Calculated properties

Crystal; Symmetry; System; Functional; Remark; Result
ordered Hf0.5Zr0.5STe; P-3m1; biaxial ε∥ = +1.5%, (0001) plane; rVV10; doubtful; energy relative to the unstrained structure 4.398 meV atom⁻¹
MgCdHg4Te6; P3m1; biaxial ε∥ = +0.5%, (0001) plane; r2SCAN; -; "energy relative to the unstrained structure 0.411 meV atom⁻¹; mean biaxial stress (tension positive) 0.360 GPa"
orthorhombic Bi2S3; -; uniaxial strain ε = -2.4% along [001]; SCAN+rVV10; -; "energy relative to the unstrained structure 2.245 meV atom⁻¹; longitudinal stress in uniaxial tension (+) or compression (−) -1.429 GPa"
Pt; -; uniaxial strain ε = +3% along [001]; PET-OMat-S (machine-learned potential); -; "energy relative to the unstrained structure 3.921 meV atom⁻¹; longitudinal stress in uniaxial tension (+) or compression (−) 2.770 GPa"
ordered Si0.4375Ge0.5625; P3m1; uniaxially strained by +2.4% along [0001], zero transverse strain; PBEsol; -; "energy relative to the unstrained structure 6.885 meV atom⁻¹; longitudinal stress in uniaxial tension (+) or compression (−) 4.197 GPa"
ordered BeHgS0.5Te1.5; Pmm2; biaxial ε∥ = -2%, (001) plane; PBEsol; -; "energy relative to the unstrained structure 4.523 meV atom⁻¹; mean biaxial stress (tension positive) -1.454 GPa"
15R-SiC; R3m; -1.6% uniaxial strain along [11-20]; r2SCAN; -; "energy relative to the unstrained structure 4.245 meV atom⁻¹; longitudinal stress in uniaxial tension (+) or compression (−) -8.317 GPa"
antiperovskite Sr3PbO; Pm-3m; -2% biaxial strain in the (110) plane; AM05; -; "energy relative to the unstrained structure 7.661 meV atom⁻¹; mean biaxial stress (tension positive) -2.394 GPa"
YAlF6; Fm-3m; biaxial ε∥ = +1.5%, (001) plane; PET-OMat-S (machine-learned potential); -; "energy relative to the unstrained structure 5.495 meV atom⁻¹; mean biaxial stress (tension positive) 3.491 GPa"
NbCoSi; F-43m; uniaxial strain ε = +1.5% along [111]; rSCAN; -; "energy relative to the unstrained structure 2.791 meV atom⁻¹; longitudinal stress in uniaxial tension (+) or compression (−) 4.264 GPa"
InAl3SbAs3; P3m1; +3% biaxial strain in the (10-10) plane; N12; -; "energy relative to the unstrained structure 17.42 meV atom⁻¹; mean biaxial stress (tension positive) 3.590 GPa"
Zn3S2Se; R3m; biaxial ε∥ = +3%, (0001) plane; Stillinger-Weber (force field); -; "energy relative to the unstrained structure 15.38 meV atom⁻¹; mean biaxial stress (tension positive) 3.933 GPa"
AlN; Fm-3m; -2.4% biaxial strain in the (001) plane; PET-OMat-S (machine-learned potential); -; "energy relative to the unstrained structure 13.81 meV atom⁻¹; mean biaxial stress (tension positive) -11.93 GPa"
HfSiC2; Pmc2_1; biaxial ε∥ = -1.2%, (001) plane; AM05; -; "energy relative to the unstrained structure 4.049 meV atom⁻¹; mean biaxial stress (tension positive) -4.189 GPa"
CuAgZnGeS4; I-4; sheared by +3.38% between the [110] and [001] axes; r2SCAN+D3(BJ); -; "energy relative to the unstrained structure 2.508 meV atom⁻¹; shearing stress 1.214 GPa"
Ga3BP4; P-4m2; biaxial ε∥ = +1.5%, (001) plane; MACE-MPA-0+D3(BJ) (machine-learned potential); -; "energy relative to the unstrained structure 2.770 meV atom⁻¹; mean biaxial stress (tension positive) 1.663 GPa"
orthorhombic perovskite SrZrO3; Pnma; sheared by +6.75% between the [010] and [100] axes; rigid-ion Morse (force field); -; "energy relative to the unstrained structure 15.93 meV atom⁻¹; shearing stress 5.392 GPa"
Na2LaScSeS3; Pm; under biaxial strain of +2% in the (010) plane, other dimensions fixed; PET-OMat-S (machine-learned potential); -; "energy relative to the unstrained structure 5.567 meV atom⁻¹; mean biaxial stress (tension positive) 1.788 GPa"
BaIrSiO6; P312; +2% uniaxial strain along [11-20]; PBEsol; doubtful; "energy relative to the unstrained structure 1.782 meV atom⁻¹; longitudinal stress in uniaxial tension (+) or compression (−) 2.271 GPa"
ordered Mg0.5Zn0.5O; R-3m; sheared by +3.6% between the [0001] and [11-20] axes; PET-MAD-S 1.6 (machine-learned potential); -; "energy relative to the unstrained structure 2.923 meV atom⁻¹; shearing stress 2.713 GPa"
rhombohedral Bi2Se3; -; uniaxial strain ε = +2.4% along [11-20]; GFN1-xTB (tight binding); -; "energy relative to the unstrained structure 2.260 meV atom⁻¹; longitudinal stress in uniaxial tension (+) or compression (−) 1.185 GPa"
ordered Ba0.8Sr0.2Te; R-3m; uniaxially strained by +3.6% along [0001], zero transverse strain; SevenNet-0 (machine-learned potential); -; "energy relative to the unstrained structure 6.415 meV atom⁻¹; longitudinal stress in uniaxial tension (+) or compression (−) 1.344 GPa"
YPdP; P6_3/mmc; biaxial ε∥ = +1%, (0001) plane; PET-OMat-S (machine-learned potential); -; "energy relative to the unstrained structure 2.892 meV atom⁻¹; mean biaxial stress (tension positive) 2.421 GPa"
ordered Mg0.75Zn0.25O; Pm-3m; biaxial ε∥ = +1%, (001) plane; LDA; -; "energy relative to the unstrained structure 2.127 meV atom⁻¹; mean biaxial stress (tension positive) 3.665 GPa"
Mg2LaZn2; I4/mmm; biaxial ε∥ = -3%, (110) plane; LDA; doubtful; energy relative to the unstrained structure 12.28 meV atom⁻¹
YScInN3; Imm2; -1.5% biaxial strain in the (001) plane, other dimensions held; r2SCAN; -; "energy relative to the unstrained structure 8.955 meV atom⁻¹; mean biaxial stress (tension positive) -7.261 GPa"
half-Heusler TiIrSb; F-43m; +2.4% uniaxial strain along [110]; r2SCAN; -; "energy relative to the unstrained structure 6.476 meV atom⁻¹; longitudinal stress in uniaxial tension (+) or compression (−) 4.626 GPa"
WZnAl2; I-4m2; biaxial ε∥ = +1%, (001) plane; PET-OMat-S (machine-learned potential); -; "energy relative to the unstrained structure 2.880 meV atom⁻¹; mean biaxial stress (tension positive) 3.023 GPa"
CsRbNaAlH6; F-43m; biaxial ε∥ = -0.5%, (001) plane; r2SCAN; -; "energy relative to the unstrained structure 0.107 meV atom⁻¹; mean biaxial stress (tension positive) -0.231 GPa"
CsScS2; P6_3/mmc; uniaxially strained by -4.5% along [1-100], zero transverse strain; r2SCAN; -; "energy relative to the unstrained structure 15.83 meV atom⁻¹; longitudinal stress in uniaxial tension (+) or compression (−) -4.490 GPa"
Cu3Sc3SiSe8; P-4; biaxial ε∥ = -1.2%, (001) plane; r2SCAN+SOC; -; "energy relative to the unstrained structure 0.676 meV atom⁻¹; mean biaxial stress (tension positive) -0.369 GPa"
KNbO3; Amm2; +1.12% shear strain between [001] and [100]; vdW-DF3-opt2; -; "energy relative to the unstrained structure 0.322 meV atom⁻¹; shearing stress 0.862 GPa"